DFT results

Task: estimate the transition-state theory on HSE06-D3(BJ)//r²SCAN+rVV10 result for the reaction O-H* + HfI4 → O-HfI3* + HI at a full inhibitor layer of acetylacetone (enol) (bound by Hacac + OH* → C5H7O2* + H2O; 3.3 per nm²) on amorphous HfO₂ surface with an OH density of 6.7 nm⁻² (1.19 nm² supercell, gas pressure 10 Pa) (remark: not checked against measurements; a surface atom is drawn up, over an unknown barrier; an unconfirmed saddle; one patch of a glass that a learned potential made; with estimated vibrations).
Answer: Arrhenius activation energy of the reaction from the adsorbed state at 250 °C 0.97 eV, lg(k/s⁻¹) for the reaction starting from the adsorbed state, 250 °C 3.1, log10(k_rev/s⁻¹) at 250 °C 6.5 and log10 of the fraction of impinging molecules that react at 250 °C -7.9

Task: estimate the r²SCAN+rVV10 result for Si(111), with one H on each top Si atom, after adsorbing 5.2 HCl per nm² (1.15 nm² cell) (remark: a rebuilt layer, which a real surface needn't reach).
Answer: mean net atomic charge (Bader) before modification, surface Si that gains 1 added H neighbours 0.22 e, post-modification mean Bader charge of surface Si bound to 1 added H 0.92 e, average backbond length to Si before the modification for surface Si bound to 1 of the added H (intact backbonds only) 2.352 Å and avg. Si-Si back bond length, modified surface, intact bonds, surface Si with 1 added H 2.344 Å

Q: What does rev-vdW-DF2 give for an ordered monolayer of the amine C8H19N (R-NH2 → RNH2*, R = octyl) on clean (1̄11) surface of monoclinic ZrO₂ (4.51 × 10¹⁴ molecules/cm², 2 per cell) (remark: this kind of calculation missed its lab check; such tilts were far too large)?
A: The average inclination of the tails to the substrate normal is 32 deg.

Q: What does HSE06-D3(BJ)//r²SCAN+rVV10 give for the etch step (*N)2(*NH)Si(CF3) + HCl(g) → (*N)2(*NH)SiCl + CHF3(g) (HCl replacing CF3) on β-Si3N4(0001) with 6.0 NH2 and 6.0 NH per nm² (1.50 nm² cell)?
A: The computed electronic gap of the starting thin slab model, counting surface states is 4.50 eV, the highest occupied orbital energy of the initial slab on the absolute vacuum scale is -5.23 eV, the position of the slab's lowest empty level prior to reaction, with the vacuum level set to zero is -0.74 eV, the computed energy gap Eg of the thin slab with its surface states at the transition state is 3.79 eV, the computed thin-slab E_gap incl. surface states after reaction and desorption of any volatile product is 4.36 eV and the slab HOMO energy vs. vacuum after reaction, with any gas-phase product removed is -5.13 eV.

Task: estimate the r²SCAN+rVV10 result for H₂S adsorbed at the bare (101̄0) facet of GaN (coverage 1.01 per nm², reacted: split into SH (on Ga) and H (on N), 1 S-H bond opened).
Answer: minimum S-Ga distance between adsorbate S and surface Ga 2.23 Å and minimum H-N distance between adsorbate H and surface N 1.02 Å

Task: estimate the r2SCAN result for tetragonal (P42/nmc) Hf0.5Zr0.5O2 (clamped to the polar phase's (111) plane at -3% biaxial strain, in its own lowest orientation, one quasi-random Hf16Zr16O64 cell) (remark: not checked against measurements; the tetragonal cell is distorted, and is tetragonal only on average).
Answer: smallest pseudocubic lattice constant 5.145 Å, median of the three pseudocubic lattice parameters 5.160 Å and length of the longest pseudocubic cell edge 5.409 Å

Task: estimate the r²SCAN+rVV10//rev-vdW-DF2 result for the reaction Al(MeCp)(CH3)* → Al(MeCp)* + CH3* on Al/Sc-terminated Al3Sc(111) (remark: this method puts whole depositions too far uphill).
Answer: ΔE_rxn (species adsorbed separately) -0.29 eV

Q: What does PBE0-D3(BJ)//ωB97X-D3(BJ) give for the gas-phase dissociative electron attachment e⁻ + BH2(SiMe3) → BH2⁻ + SiMe3 (remark: not checked against measurements; a ground state's spin is unsure)?
A: The thermochemical onset at 0 K is 3.18 eV.

Q: What does HSE06 give for substitutional Ti on the Al site next to H in an interstitial position in aluminium nitride (ground-state structure at each charge state q) (remark: not checked against measurements)?
A: The Ω_rel for q = -1 with EF at the valence-band maximum is 8.5 Å³, the ΔV_rel (q = -1, EF = EC) is 1.5 Å³, the rate of change of the formation energy with equibiaxial tensile strain in (001), charge -1, Fermi level at the top of the valence band is -268 meV/% and the formation energy change per unit tensile strain under [100] uniaxial stress, q = -1, EF at the valence band maximum is -95 meV/%.

Task: estimate the ωB97M-V//ωB97X-D3(BJ) result for the gas-phase dissociative ionization e⁻ + ZrCp(NH2)2 → Zr(NH2)2 + Cp⁺ + 2 e⁻ (remark: not checked against measurements; a ground state's spin is unsure; spin-contaminated).
Answer: thermochemical onset at 0 K 12.92 eV

Task: estimate the PBEsol result for the band of the O-H stretch of OH bonded to Si (3 modes per cell) on α-cristobalite SiO2(101) with 2.4 OSiMe3 and 2.4 OH per nm² (1.6 nm² cell) (remark: not checked against measurements; one of several forms of this termination).
Answer: IIR per cell (E ⊥ surface) 19 km/mol

Task: estimate the PBE0-D3(BJ)//ωB97X-D3(BJ) result for the polar dissociation of an isolated Ni(CO)₂(OH₂) molecule to Ni(CO)(OH₂)⁻ and CO⁺ by electron impact (remark: not checked against measurements).
Answer: thermochemical onset at 0 K 14.93 eV

Task: estimate the HISS result for an O vacancy with added 2 F near the interface of amorphous SiO2 on amorphous InGaZnO4 (2.2 Å into the amorphous InGaZnO4 from interface 2) (remark: one site in one model; the defect moves or rebonds away from this site; an unsure charge correction; a lower structure may be missing; not checked against measurements).
Answer: energy of reaction for passivation, atoms referenced to F₂ molecules, Fermi energy at midgap of a-InGaZnO₄ (negative = exothermic) -4.93 eV and passivation reaction energy using 2 HF as the source and giving off H₂ (negative for exothermic), with EF at mid-gap of amorphous InGaZnO₄ 1.15 eV

Q: What does PBE0-D3(BJ)//ωB97X-D3(BJ) give for the process InH(NH₂)(g) + e⁻ → In(NH₂)(g) + H⁺(g) + 2e⁻ (remark: not checked against measurements)?
A: The thermochemical onset at 0 K is 14.70 eV.

Q: What does harmonic transition-state theory on rev-vdW-DF2 give for the reaction CH3OH* → CH3* + OH* on Sc/Si-terminated ScSi(010) (axes c < a < b) (remark: this method missed its lab check on barriers)?
A: The log10 of the reactive sticking coefficient at 300 °C is -1.8.

Task: estimate the HSE06 on r²SCAN geometries result for an O atom (bonded to 2 In and 2 Zn; 2.66 Å from the defect) at an O vacancy (charge 0; the missing O was bonded to 3 In and 1 Zn; nearest metals In at 1.8 Å, Zn at 1.8 Å, In at 2.2 Å, In at 2.9 Å and Zn at 3.7 Å) in a-In–Ga–Zn–O with cation ratio In:Ga:Zn = 1:1:2 (remark: such values missed their lab check; a learned potential made the glass).
Answer: ¹⁷O quadrupole coupling constant (C_Q) -3.50 MHz

Q: What does transition-state theory on rev-vdW-DF2//r²SCAN+rVV10 give for the etch step (*Ge)2(*GeH)GeF + HCl(g) → (*Ge)2GeClF + *GeH2 (HCl breaking the Ge-Ge dimer bond) on Ge(100)(2×1) with two H atoms per dimer (one on each Ge) (cell area 1.28 nm²) (remark: r2SCAN+rVV10 missed its lab check on barriers)?
A: The common logarithm of the rate in s⁻¹ per empty site for crossing the barrier from the gas at 1 Torr and 25 °C is -11.4, the common logarithm of the rate in s⁻¹ per empty site for crossing the barrier from the gas at 1 Torr and 250 °C is -5.0, the common logarithm of the rate in s⁻¹ per empty site for crossing the barrier from the gas at 1 Torr and 600 °C is -1.5, the log10 of the elementary-step rate constant in s⁻¹ from the adsorbed state at T = 25 °C is -7.1, the log10 of the elementary-step rate constant in s⁻¹ from the adsorbed state at T = 250 °C is 1.4 and the log10 of the elementary-step rate constant in s⁻¹ from the adsorbed state at T = 600 °C is 5.9.

Task: estimate the r2SCAN result for an O atom (bonded to 1 In and 3 Zn; 2.70 Å from the defect) at an O vacancy (charge 0; the missing O was bonded to 2 In and 2 Zn; nearest metals Zn at 1.6 Å, In at 2.0 Å, Zn at 2.2 Å, In at 2.6 Å and Zn at 2.7 Å) in amorphous In-Zn mixed oxide with a molar In-to-Zn ratio of 1:3 (remark: not checked against measurements; a learned potential made the glass; it may ionize in a larger cell; with the core hole its sign may differ).
Answer: initial-state O 1s core-level binding energy shift relative to the O average in the defect-free film 0.32 eV and ΔEB(O 1s, initial state) with respect to the same site in the defect-free cell 0.19 eV

Task: estimate the LAK on r²SCAN geometries result for an O vacancy holding two H (charge +1; as two H on metals; the missing O was bonded to 2 In, 1 Ga and 1 Zn; nearest metals In at 2.1 Å, In at 2.1 Å, Ga at 2.3 Å, Zn at 2.8 Å and Ga at 3.3 Å) in a-In–Ga–Zn–O with cation ratio In:Ga:Zn = 3:1:2 (remark: not checked against measurements; a learned potential made the glass; this form is never the stable one in HSE06).
Answer: standard deviation of the full EPR spectrum due to In, Ga and H hyperfine splittings 17.2 mT, overall ESR hyperfine broadening from In, Ga and H nuclei (standard deviation σ, single dominant nucleus excluded) 9.3 mT and participation ratio (PR) of the spin density as a fraction of a roughly 170-atom cell 0.041

Q: What does r²SCAN on r²SCAN+rVV10 geometries give for a surface W atom (bonded to 10 W, and to C and W of the adsorbate; 0.2 Å above the adsorbate-free surface's top heavy atom; one of 3 alike) beside reacted W(CO)6 (split into C5O5W (on W) and CO (on W)) on adsorbate-free W(110) (adsorbate coverage of 0.88 per nm²) (remark: other products may be lower)?
A: The ground-state Bader charge of W is 0.41 e, the Bader charge of W with the core hole (hole charge included) is -0.18 e and the max–min spread in initial-state W 4f7/2 chemical shifts among like atoms is 0.29 eV.

Task: estimate the harmonic transition-state theory on r²SCAN+rVV10//rev-vdW-DF2 result for the dissociation of adsorbed Ta(NH₂)Cl₅ to adsorbed TaCl₅ and NH₂ on N-terminated ε-TaN(101̄1) (remark: the same calculation in rev-vdW-DF2 missed its lab check on barriers; further bonds break past the saddle).
Answer: log10(kf/s⁻¹) at 200 °C 8.9, log10(kf/s⁻¹) at 300 °C 9.7, log10(kf/s⁻¹) at 400 °C 10.4 and base-10 logarithm of the per-site reverse rate constant in s⁻¹ at 300 °C and unit coverages -13.2

Q: What does r²SCAN-D4//ωB97X-D3(BJ) give for the gas-phase ion-pair dissociation e⁻ + IrCl(CO)₂ → Ir(CO)₂⁺ + Cl⁻ + e⁻ (remark: not checked against measurements; a ground state's spin is unsure)?
A: The thermochemical onset at 0 K is 9.12 eV.

Q: What does r²SCAN + Landauer transport give for interstitial C at the asymmetric 104° grain boundary (2 -3 5)/(-1 0 -1) in MnP-type NiSi (site ranked 18 of 147 from the most stable by a learned potential, 0.79 solute atoms per nm²) (remark: this method missed its lab check on pure metals' clean boundaries; may depend on the cell's size; may not be converged)?
A: The RA_doped − RA_clean is 0.1 fΩ m², the AR is 2.04 fΩ m², the average electron reflection coefficient, incident from the (2 3̄ 5) grain is 53.3 %, the average electron reflection coefficient, incident from the (1̄ 0 1̄) grain is 56.7 % and the ballistic Landauer conductance per unit area is 0.2699 ×10¹⁵ S/m².

Task: estimate the ωB97X-D3(BJ) result for the gas-phase addition of H₂ to VOCl₃ to form VH(OH)Cl₃.
Answer: V partial charge in the first reactant (Hirshfeld scheme) 0.45 e, d(H–H) of the reacting bond in the second reactant 0.76 Å and Mayer bond order (MBO) of the second reactant's reacting H–H bond 1.00

Task: estimate the CCSD(T)//PBE0-D3(BJ) result for the gas-phase reaction CuI2 → CuI + I (remark: spin-orbit coupling is treated only roughly; a large T1 diagnostic; the program warned about an electronic state).
Answer: bond dissociation enthalpy at 298 K 141.8 kJ/mol

Q: What does rev-vdW-DF2 give for an ordered monolayer of the thiol C12H26S (R-SH → RS* + ½ H2, R = dodecyl) on bare Cu(100) (5.26 molecules per nm², 2 per cell) (remark: without the metal adatoms that real thiolates bind)?
A: The number of gauche defects in the chains is 0 per cell, the avg. no. of bonds to substrate is 4 per molecule and the mean bond length between adsorbate S and surface Cu is 2.38 Å.

Q: What does r²SCAN on r²SCAN+rVV10 geometries give for N-doped 2H-MoSe₂ (P63/mmc, 6.25% of Se sites substituted, 2.0×10²¹ cm⁻³) (layered bulk, neutral dopants in a periodic supercell, undoped r2SCAN+rVV10 lattice parameters, without SOC) (remark: not checked against measurements)?
A: The computed host Eg without dopants is 0.998 eV.

Q: What does transition-state theory with Eckart tunneling on PW6B95-D3(BJ)//ωB97X-D3(BJ) give for the gas-phase abstraction Mo((CH3)3CN)2(N(CH3)2)2 + H → Mo(CH3C(CH2)(CH3)N)((CH3)3CN)(N(CH3)2)2 + H2 (remark: not checked against measurements)?
A: The log10 k_HPL at 100 °C (k in cm³/molecule/s) is -14.8, the log10 k_HPL at 200 °C (k in cm³/molecule/s) is -13.9, the log10 k_HPL at 300 °C (k in cm³/molecule/s) is -13.3 and the log10 k_HPL at 400 °C (k in cm³/molecule/s) is -12.8.

Task: estimate the ωB97M-V//r²SCAN+rVV10 result for the reaction Al* + 3 F* + THF(g) → Al vacancy + AlF3(THF)(g) at a top Al atom (originally bonded to 3 O and 3 F) on fluorinated α-Al2O3(0001), with 15.3 F per nm² (1.37 nm² cell) (remark: not checked against measurements).
Answer: overall energy of reaction per atom etched 2.92 eV

Task: estimate the ωB97M-V/SMD//B3LYP-D4 result for the aqueous cleavage of the P-O bond of PO(OH)2-OPO(OH)2 (a cluster model of phosphosilicate glass) by F⁻ (explicit solvation by 3 further H2O, 1 mol dm⁻³ etchant, by an associative mechanism) (remark: this method missed its lab check; the change with temperature is unreliable).
Answer: Gibbs energy of activation at 80 °C taken as the largest increase from the reactants or any preceding minimum 76.7 kJ/mol and log10 of the pseudo-first-order Eyring rate constant per bond in s⁻¹ at 80 °C and 1 mol/L etchant 1.5

Task: estimate the r²SCAN + Landauer transport result for W at the [11̄0]-tilt Σ3 (111) symmetric grain boundary in bcc Mo (on Mo sites, solute coverage 2.91 atoms/nm²) (remark: this method missed its lab check on pure metals' clean boundaries; the solute hardly binds there; the solute's site lies off the boundary plane; may not be converged).
Answer: RA_doped − RA_clean 0.011 fΩ m², AR 0.797 fΩ m², mean electron reflection probability 49.1 % and ballistic Landauer conductance per unit area 0.6159 ×10¹⁵ S/m²

Task: estimate the HSE06 on r²SCAN geometries result for a Ga atom (bonded to 4 O; 3.67 Å from the defect) at interstitial H (charge -1; as H on metal; nearest metals Zn at 1.7 Å, In at 1.9 Å, Zn at 2.7 Å, In at 2.9 Å and Ga at 3.3 Å) in glassy InGaZnO₄ (remark: such values missed their lab check; a learned potential made the glass; usually not the lowest form at this charge; includes a lasting rearrangement of the glass).
Answer: ⁷¹Ga quadrupole coupling constant (C_Q) 25.1 MHz